Simulation summary

We ran PBE+D3(BJ) on the (010) surface of ordered In0.25Ga0.75P in #8 (7.8 Å slab) (remark: doubtful: it includes the strain energy of another functional's geometry) and found that its surface energy γ is 0.91 J m-2.

When the (11-20) surface of InGaAlSb3 in #156 (6.7 Å slab) is calculated with PBE+D3 (remark: doubtful: it includes the strain energy of another functional's geometry), the surface energy γ is 0.62 J m-2.

When the (11-20) surface of HfTaSi2 in #166 (3.7 Å slab) is calculated with DFT-PBEsol, the surface energy γ is 1.97 J m-2.

We ran SevenNet-0 (machine-learned potential) on the (100) surface of B31 nickel monosilicide (5.2 Å slab) and found that its surface energy γ is 1.67 J m-2.

When the (111) surface of Cu in Fm-3m (8.4 Å film) is calculated with DFT-PBE, the surface energy γ is 1.29 J m-2. As measured, Cu (Fm-3m) has a mean surface energy of 1.7 J/m² (approximate, solid-vapour).

We ran MACE-MPA-0 (machine-learned potential) on the (001) surface of rock salt zinc oxide (12.8 Å slab) and found that its surface energy γ is 0.67 J m-2.

We ran DFT-r2SCAN on the (0001) surface of Sc2O3 in P-3m1 (11.1 Å film) and found that its surface energy γ is 0.64 J m-2.

We ran DFT-PBE on the (100) surface of TiNiSi2 in #31 (3.8 Å slab) and found that its surface energy γ is 1.44 J m-2.

We ran DFT-r2SCAN on the (110) surface of ZrSnS4 in #74 (5.1 Å slab) (remark: doubtful: it includes the strain energy of another functional's geometry) and found that its surface energy γ is 0.41 J m-2.

When the (001) surface of monoclinic zirconium dioxide in #14 (10.4 Å slab) is calculated with DFT (LDA) (remark: doubtful: it includes the strain energy of another functional's geometry), the surface energy γ is 1.84 J m-2. In experiments on ZrO2 (monoclinic, P21/c), the mean surface energy is 1.9 J/m² (surface enthalpy, derived from calorimetric data).

When the (11-20) surface of ordered Mg0.5Cd0.5Te in #160 (13.9 Å slab) is calculated with PET-OMAD-S (machine-learned potential), the surface energy γ is 0.30 J m-2.

When the (11-20) surface of Ti4InC2Sb in #187 (8.0 Å slab) is calculated with DFT-PBE, the surface energy γ is 1.83 J m-2.

We ran DFT-PBE on the (10-10) surface of La2Pd4CdPb in #164 (12.1 Å slab) (remark: doubtful: it includes the strain energy of another functional's geometry) and found that its surface energy γ is 1.12 J m-2.

We ran PET-OMat-S (machine-learned potential) on the (001) surface of HfTa2C3 in #63 (4.5 Å slab) and found that its surface energy γ is 1.56 J m-2.

We ran PET-OMat-S (machine-learned potential) on the (001) surface of IrCoSi2 in #4 (13.7 Å slab) and found that its surface energy γ is 1.41 J m-2.

We ran DFT-r2SCAN on the (11-20) surface of wurtzite indium antimonide (6.9 Å slab) and found that its surface energy γ is 0.41 J m-2.

We ran DFT-PBEsol on the (111) surface of gold (16.5 Å slab) and found that its surface energy γ is 0.99 J m-2. As measured, Au (Fm-3m) has a mean surface energy of 1.4 J/m² (solid-vapor).

When the (11-20) surface of GaAlAsSb in #156 (8.3 Å slab) is calculated with DFT-PBE (remark: doubtful: it includes the strain energy of another functional's geometry), the surface energy γ is 0.42 J m-2.

We ran DFT-PBE on the (110) surface of FePt2Ni in #123 (7.7 Å slab) and found that its surface energy γ is 2.06 J m-2.

We ran DFT-PBE on the (10-10) surface of Pt2Al3 in #164 (7.3 Å slab) and found that its surface energy γ is 1.81 J m-2.

We ran DFT-PBEsol on the (010) surface of HfWO4 in #65 (13.9 Å slab) and found that its surface energy γ is 0.95 J m-2.

We ran PET-OMAD-S (machine-learned potential) on the (11-20) surface of PtCoOSe in #160 (7.9 Å slab) and found that its surface energy γ is 0.71 J m-2.

When the (110) surface of WNi in #123 (5.6 Å slab) is calculated with DFT-PBEsol, the surface energy γ is 3.26 J m-2.

When the (11-20) surface of HgZnSSe in #156 (4.1 Å slab) is calculated with optB88-vdW (remark: doubtful: it includes the strain energy of another functional's geometry), the surface energy γ is 0.33 J m-2.

We ran PET-OMAD-S (machine-learned potential) on the (11-20) surface of Sn3SeTe2 in P-3m1 (6.7 Å film) and found that its surface energy γ is 0.53 J m-2.

When the (010) surface of ordered In0.5Al0.5N in #33 (13.3 Å slab) is calculated with DFT-r2SCAN (remark: doubtful: it includes the strain energy of another functional's geometry), the surface energy γ is 1.96 J m-2.

We ran DFT-PBEsol on the (110) surface of HfTiGe2Si2 in #22 (6.5 Å slab) and found that its surface energy γ is 1.82 J m-2.

When the (11-20) surface of ordered Ge0.5Si0.5C in #160 (7.9 Å slab) is calculated with SCAN (remark: doubtful: it includes the strain energy of another functional's geometry), the surface energy γ is 2.14 J m-2.

We ran r2SCAN+rVV10 on the (010) surface of In3GaP4 in Cm (4.1 Å film) (remark: doubtful: it includes the strain energy of another functional's geometry) and found that its surface energy γ is 0.70 J m-2.

When the (11-20) surface of magnesium phosphide in #164 (12.4 Å slab) is calculated with DFT-PBE (remark: doubtful: it includes the strain energy of another functional's geometry), the surface energy γ is 0.85 J m-2.

When the (11-20) surface of ordered PbS0.5Se0.5 in #166 (4.3 Å slab) is calculated with PET-OMat-S (machine-learned potential), the surface energy γ is 0.18 J m-2.

When the (010) surface of PdSe2 in Pa-3 (6.3 Å film) is calculated with DFT-PBE, the surface energy γ is 0.19 J m-2.